First-principles data

## Si dangling bond (backed by two Si and one Ge) with added F near the interface of SiO2 on Si0.5Ge0.5(001) strained to Si, 0.8 Å into the Si0.5Ge0.5 from interface 2
DFT (r2SCAN) results
remark: one site in one model; the site was built around H, so may be tight; a lower structure may be missing; not checked against measurements
binding energy (positive if bound) relative to interstitial F 8.4 Å into the Si0.5Ge0.5 (Fermi level at the VBM of Si0.5Ge0.5): 2.79 eV
binding energy (positive if bound) relative to interstitial F 8.4 Å into the Si0.5Ge0.5 (Fermi level at mid-gap of Si0.5Ge0.5): 2.84 eV
binding energy (positive if bound) relative to interstitial F 8.4 Å into the Si0.5Ge0.5 (Fermi level at the CBM of Si0.5Ge0.5): 2.42 eV